First-principles data

BaScAuTe3 (Cmcm), -1.6% biaxial strain in the (001) plane
functional: revPBE0
calculated smallest direct gap: 1.783 eV

Sn3Pb3Se2Te4 (Cm, no. 8)
functional: r2SCAN+rVV10
remark: doubtful
hole mass (harmonic mean over directions): 0.074 m_e

ilmenite-type ZnSnO3 (R-3)
functional: r2SCAN meta-GGA
volume: 11.5 Å³/atom

LiZn2ScO4 (lithium zinc scandium oxide) (Aem2, no. 39)
functional: G0W0+BSE
refractive index at 589 nm with excitons: 1.946

intermetallic HfHgGa2 (P4/mmm, no. 123)
functional: DFT (PBEsol)
lowest optical phonon at the zone centre (negative if imaginary): 72.67 cm⁻¹

intermetallic Ir4Co (R-3m, no. 166)
functional: MACE-MPA-0 (machine-learned potential)
formation energy: 0.03 eV/atom

intermetallic ScLiAlSn (Pmmm, no. 47)
functional: r2SCAN meta-GGA
bulk modulus: 66 GPa

Ti3PtSi4 (Pm), +1.5% uniaxial strain along [001], other dimensions held
functional: DFT-LDA
density of states within about 0.2 eV of the Fermi level: 0.623 states/eV per atom

Ge4RuP4 (P1, no. 1), -0.75% uniaxial deformation along [100]
functional: MS2
electron effective mass: 0.26 m_e

C10H6Te2 (P-1, no. 2), -3.6% biaxial strain parallel to (001), zero out-of-plane strain
functional: r2SCAN+D4+SOC
hole mass (harmonic mean over directions): 1.720 m_e

GdOH (R-3m, no. 166)
functional: DD-r2SCANH
largest spin moment on one atom: 6.799 μB

intermetallic Ni7Mg (Fm-3m, no. 225)
functional: r2SCAN meta-GGA
remark: doubtful
volume: 11.0 Å³/atom

Cu3VSe4 (Pmn21)
functional: r2SCAN meta-GGA
energy relative to the Imm2 structure: -6.11 meV/atom

MoReS2Te2 (Cm, no. 8)
functional: optB88-vdW
density of states within about 0.4 eV of the Fermi level: 0.268 states/eV per atom

intermetallic Ti4CrMoPt2 (P4/mmm, no. 123)
functional: PET-OMat-S (machine-learned potential)
bulk modulus: 173 GPa

In2Te (indium telluride) (Fmm2, no. 42), [100], [010] shear strain component = +1.8%
functional: r2SCAN meta-GGA
mean distance to the nearest neighbour: 3.089 Å
shortest distance from In to its first shell of neighbours: 3.089 Å
longest distance from In to its first shell of neighbours: 3.218 Å